Calculated properties

With DFT-r2SCAN, we obtain for ZnH4C4O4 (C2) an energy above hull of 102 meV/atom, a cohesive energy of 4.86 eV/atom and a density of 2.21 g/cm³.

Calculations on Sn3ZnSr2 (Cm) with DFT-r2SCAN yield a mean interband ε2 from 800 to 2500 nm of 18.